Compound, Space group, System, expt., Theory, Calculated bandgap [eV]
CdRb2F2I2, #139, -, -, HSE06, 3.7
Co2AlSi2, P-3m1, +2% biaxial strain in the (0001) plane, -, PBEsol, 0.0
Cu3Pt, I4/mmm, -, "Cu3Pt (disordered fcc (A1), Fm-3m): band gap = 0 eV (metallic, no gap)", LDA, 0.0
AlAgSe2, #166, constrained to the AgAlS2 lattice, "unstrained AlAgSe2 (chalcopyrite, I-42d): band gap = 2.55 eV", WC, 0.8
CdB2PbO6, R-3, -, -, evGW0@r2SCAN, 3.0
CdZn3Ca2Se4Te2, #1, -, -, HSE06, 2.2
AgIrSc2, #225, -, -, HISS, 0.0
SnTaMoSe6, #156, -, -, HSE06, 0.0
ZrSiN2O, Cc, -, -, PBEsol, 3.4
T′-La2CuO4, I4/mmm, +1% biaxial strain in the (001) plane, -, revTPSS, 0.0
ordered Ga0.2Al0.8N, #87, +1.5% uniaxial strain parallel to [001], -, evGW0@r2SCAN, 5.1
WPd3S3Se2, #8, -, -, PBEsol+DMFT, 0.0
Ir2BaAs2, #139, -, -, HSE06, 0.0
ordered Sn0.375Si0.125Ge0.5, #8, "uniaxial strain ∥ [001]: +3%, transverse dimensions constant", -, HSE06, 0.0
SnCdLi2TeSe3, #8, -, -, HSE06, 1.8
Ti2Mo3WC3, P3m1, -, -, HSE06, 0.0